{"formula": "cubic nitrogen dioxide", "sg": "No. 204", "case": "at 4 GPa", "xc": "r²SCAN+D3(BJ)", "lowest optical phonon at the zone centre (negative if imaginary) [cm⁻¹]": 94.89}